Computed values

| crystal | symmetry | case | functional | closest nickel–arsenic distance, charge state 0 [angstrom] | Ni off-site displacement, q = 0 [angstrom] | closest nickel–arsenic distance, charge state -1 [angstrom] | Ni off-site displacement, q = -1 [angstrom] | closest nickel–arsenic distance, charge state -2 [angstrom] | Ni off-site displacement, q = -2 [angstrom] |
|---|---|---|---|---|---|---|---|---|---|
| CuAu-ordered GaAlAs2 | P-4m2 | Ni on Ga's site, an ordered alloy | DFT-r2SCAN | 2.36 | 0.04 | 2.35 | 0.10 | 2.33 | 0.05 |